Calculated properties

- H-covered diamond(001)-2×1, reaction H* + H* → H2(g) (recombinative desorption) at the two atoms of one dimer (C-H and C-H), 1.01 nm² cell: transition-state theory on HSE06-D3(BJ)//r2SCAN+rVV10 (remark: r2SCAN+rVV10 missed its lab check on barriers; a spin crossing wasn't calculated; its electronic state is in doubt; the saddle may be that of another motion) log10 of the rate constant of crossing the barrier in s⁻¹ (700 °C) -7.6, log10 of the rate constant of crossing the barrier in s⁻¹ (900 °C) -3.7, log10 of the rate constant of crossing the barrier in s⁻¹ (1100 °C) -0.9
- Nb(110) with 0.8 Cl per nm² on its terrace, etch step *NbCl2 + *Cl → NbCl3(g) (the Nb is an adatom, and takes Cl from the terrace), 1.23 nm² cell: transition-state theory on RPBE//r2SCAN+rVV10 (remark: not checked against measurements; a higher saddle may lie on the way; the products lie above the transition state; the saddle may be that of another motion) log10 of the rate constant of crossing the barrier in s⁻¹ (25 °C) 3.5, log10 of the rate constant of crossing the barrier in s⁻¹ (250 °C) 7.3, log10 of the rate constant of crossing the barrier in s⁻¹ (600 °C) 9.3